{"formula": "BeAu", "sg": "R-3m, No. 166", "xc": "PBEsol+SOC", "density of states within about 0.2 eV of the Fermi energy [states/eV per atom]": 0.324, "energy relative to the P213 phase [meV atom⁻¹]": 247.9}
{"formula": "Ta3W2Pt5", "sg": "P4/mmm", "case": "-0.75% biaxial strain in the (001) plane", "xc": "PBEsol", "density of states within about 0.2 eV of the Fermi energy [states/eV per atom]": 0.689, "E_strain [meV atom⁻¹]": 3.025, "mean biaxial stress (tension positive) [GPa]": -3.739}
{"formula": "NiMoRu2", "sg": "P2/m, No. 10", "xc": "WC", "density of states within about 0.2 eV of the Fermi energy [states/eV per atom]": 1.188, "⟨v_F⟩ [10⁵ m/s]": 2.835}
{"formula": "AgOs2LiO6", "sg": "R32, No. 155", "xc": "PBEsol", "density of states within about 0.2 eV of the Fermi energy [states/eV per atom]": 0.596}
{"formula": "ordered Si0.5Ge0.3Sn0.2", "sg": "R3m, No. 160", "case": "-1.5% (0001) biaxial strain", "xc": "WC", "density of states within about 0.2 eV of the Fermi energy [states/eV per atom]": 0.091}
{"formula": "CuMgPBr", "sg": "Pmm2, No. 25", "case": "lattice parameters set to MgCuPI values", "xc": "PBEsol", "density of states within about 0.2 eV of the Fermi energy [states/eV per atom]": 0.354, "⟨v_F⟩ [10⁵ m/s]": 4.174}
{"formula": "fluorite-type CuAl2", "case": "at 20 GPa", "xc": "PBEsol", "density of states within about 0.2 eV of the Fermi energy [states/eV per atom]": 0.260, "⟨v_F⟩ [10⁵ m/s]": 11.62}
{"formula": "InPt5As", "sg": "P4/mmm, No. 123", "xc": "PBEsol", "density of states within about 0.2 eV of the Fermi energy [states/eV per atom]": 0.168}
{"formula": "SnZrBa6O2", "sg": "P4/mmm, No. 123", "xc": "SCAN", "density of states within about 0.2 eV of the Fermi energy [states/eV per atom]": 1.154}
{"formula": "Al5Mo3", "sg": "P4/mmm, No. 123", "case": "sheared by +1.5% between the [110] and [001] axes", "xc": "r2SCAN", "density of states within about 0.2 eV of the Fermi energy [states/eV per atom]": 0.609, "E_strain [meV atom⁻¹]": 0.969, "stress in shear [GPa]": 1.362}
{"formula": "VHfSe4", "sg": "P2/m, No. 10", "case": "at 4 GPa", "xc": "PBE", "density of states within about 0.2 eV of the Fermi energy [states/eV per atom]": 0.412, "spin polarisation near the Fermi level [%]": 61.68, "largest on-site spin moment [Bohr magnetons]": 1.469}
{"formula": "La2MoN2O2", "sg": "P-6m2", "case": "at 10 GPa", "xc": "PBEsol", "density of states within about 0.2 eV of the Fermi energy [states/eV per atom]": 0.304, "largest on-site spin moment [Bohr magnetons]": 0.781}
{"formula": "TaScLi2", "sg": "Pmm2, No. 25", "xc": "r2SCAN", "remark": "doubtful: the average over energy may be far from the value at the Fermi level itself, and can even change the other way", "density of states within about 0.2 eV of the Fermi energy [states/eV per atom]": 0.695}
{"formula": "ordered W0.5Mo0.5Se3", "sg": "P4mm, No. 99", "xc": "rSCAN", "remark": "doubtful", "density of states within about 0.2 eV of the Fermi energy [states/eV per atom]": 0.286}
{"formula": "Zr2HfCN2", "sg": "I4mm, No. 107", "case": "(001) in-plane biaxial strain of +2.4%, no out-of-plane cell relaxation", "xc": "PBEsol", "density of states within about 0.2 eV of the Fermi energy [states/eV per atom]": 0.286}
{"formula": "ZrTaNb2N4", "sg": "P-6m2", "case": "+3% uniaxial strain along [0001], other dimensions held", "xc": "r²SCAN+rVV10", "density of states within about 0.2 eV of the Fermi energy [states/eV per atom]": 0.226}
{"formula": "CaTl2Si2", "sg": "P4mm", "case": "on the lattice of CaIn2Si2", "xc": "PBEsol", "remark": "doubtful: the k-mesh, or the interpolation on it, may be too coarse", "density of states within about 0.2 eV of the Fermi energy [states/eV per atom]": 0.188}
{"formula": "SnSi3C2Ge2", "sg": "Amm2, No. 38", "case": "at 6 GPa", "xc": "PBE+D3", "density of states within about 0.2 eV of the Fermi energy [states/eV per atom]": 0.193}
{"formula": "Ga2Pd", "sg": "I4/mcm, No. 140", "xc": "LDA (VWN)", "density of states within about 0.2 eV of the Fermi energy [states/eV per atom]": 0.408}
{"formula": "SnCdSeTe", "sg": "R3m, No. 160", "xc": "PBE", "remark": "doubtful", "density of states within about 0.2 eV of the Fermi energy [states/eV per atom]": 0.146}
{"formula": "MoCrN2", "sg": "P-3m1, No. 164", "case": "uniaxial strain ∥ [1-100]: +0.75%", "xc": "PBEsol", "density of states within about 0.2 eV of the Fermi energy [states/eV per atom]": 0.659, "⟨v_F⟩ [10⁵ m/s]": 4.471, "E_strain [meV atom⁻¹]": 0.801, "σ (uniaxial, tension positive) [GPa]": 3.886}
{"formula": "antifluorite dimagnesium plumbide", "xc": "LDA", "remark": "doubtful", "density of states within about 0.2 eV of the Fermi energy [states/eV per atom]": 0.075}
{"formula": "AgTlAsCl", "sg": "P3m1", "case": "at 2 GPa", "xc": "rev-vdW-DF2", "remark": "doubtful", "density of states within about 0.2 eV of the Fermi energy [states/eV per atom]": 0.604, "⟨v_F⟩ [10⁵ m/s]": 3.335}
{"formula": "IrSrBaO4", "sg": "I4mm, No. 107", "case": "(001) in-plane biaxial strain of +2.4%, no out-of-plane cell relaxation", "xc": "LDA", "density of states within about 0.2 eV of the Fermi energy [states/eV per atom]": 0.582}
{"formula": "Sn4C3Ge", "sg": "P3m1, No. 156", "xc": "optB88-vdW", "density of states within about 0.2 eV of the Fermi energy [states/eV per atom]": 0.206}
{"formula": "LaSn3", "sg": "Pm-3m", "case": "on the lattice of LaPb3", "xc": "PBEsol", "remark": "doubtful", "density of states within about 0.2 eV of the Fermi energy [states/eV per atom]": 0.612, "⟨v_F⟩ [10⁵ m/s]": 5.560}
{"formula": "Cu4PtPdCo2", "sg": "P4mm, No. 99", "xc": "LDA (VWN)", "density of states within about 0.2 eV of the Fermi energy [states/eV per atom]": 0.777, "spin polarisation near the Fermi level [%]": -52.34, "largest on-site spin moment [Bohr magnetons]": 1.774}
{"formula": "WFe3Sb4", "sg": "P2/m, No. 10", "xc": "SCAN", "density of states within about 0.2 eV of the Fermi energy [states/eV per atom]": 0.552, "spin polarisation near the Fermi level [%]": -24.25, "largest on-site spin moment [Bohr magnetons]": 2.425}
{"formula": "Pd3In2Ge", "sg": "R-3m, No. 166", "case": "lattice parameters set to Ca2Pd3Ge values", "xc": "PBEsol", "density of states within about 0.2 eV of the Fermi energy [states/eV per atom]": 0.547}
{"formula": "NbSeTe", "sg": "P-6m2", "xc": "PBE", "density of states within about 0.2 eV of the Fermi energy [states/eV per atom]": 1.015}
{"formula": "HfTaS2Se2", "sg": "P3m1, No. 156", "xc": "PBE+D3(BJ)", "density of states within about 0.2 eV of the Fermi energy [states/eV per atom]": 0.444}
{"formula": "MoZrSe3Te", "sg": "P3m1, No. 156", "case": "-2.4% (0001) biaxial strain", "xc": "optB88-vdW", "density of states within about 0.2 eV of the Fermi energy [states/eV per atom]": 0.518, "E_strain [meV atom⁻¹]": 11.26, "mean biaxial stress (tension positive) [GPa]": -2.839}